DFT results

| formula | space group | functional | remark | result |
|---|---|---|---|---|
| HgCd6Te7 | R3m | PET-OMat-S (machine-learned potential) | - | lowest zone-centre optic mode frequency (negative when imaginary) 14.75 cm^-1; lattice thermal conductivity (κ_xx + κ_yy + κ_zz)/3 at 300 K 2.503 W m⁻¹ K⁻¹; in-plane (⊥ c) lattice thermal conductivity at 300 K 2.535 W m⁻¹ K⁻¹; lattice thermal conductivity parallel to c (300 K) 2.440 W m⁻¹ K⁻¹; average lattice thermal conductivity of the isotopically pure crystal at 300 K 2.527 W m⁻¹ K⁻¹ |
| AgYBaTe3 | Cmcm | GGA-PBEsol | - | lowest zone-centre optic mode frequency (negative when imaginary) 33.30 cm^-1 |
| GeAs4STe6 | P-3m1 | r2SCAN+rVV10 | - | lowest zone-centre optic mode frequency (negative when imaginary) -43.62 cm^-1 |
| Bi3S3Se2 | I4/mmm | r2SCAN+D3(BJ) | doubtful: this method may have relaxed the cell to another structure than the given one | lowest zone-centre optic mode frequency (negative when imaginary) -178.8 cm^-1 |